Computed values

With PBEsol, we obtain for the band of the bend of OH bonded to Si (mixed with the rock of CH3 bonded to Si; 2 modes per cell) at the reacting site before the step O-H* + HfCl4 → O-HfCl3* + HCl on (101) surface of low cristobalite (SiO<sub>2</sub>) carrying 2.4 Me3SiO and 2.4 OH groups per nm² (computational cell 1.6 nm² in area) (remark: such values missed their lab check in r2SCAN+rVV10; one of several forms of this termination) an intensity-weighted band centre (harmonic) of 846 cm-1.
With rev-vdW-DF2, we obtain for the band of the twist of CH2 bonded to C and Ru (mixed with the rock of CH2 bonded to C and Ru; the higher in wavenumber of 2 such; one mode per cell) at the reacting site after the step Ru(dmbd)(CO)3 → Ru(dmbd)(CO)2* + CO (dmbd = 2,3-dimethylbutadiene) on β-Si<sub>3</sub>N<sub>4</sub>(0001) with 6.0 NH<sub>2</sub>/nm² and 6.0 NH/nm² (computational cell 1.5 nm² in area) (remark: such values missed their lab check in r2SCAN+rVV10; the product may have lower forms) a harmonic frequency of 815 cm-1.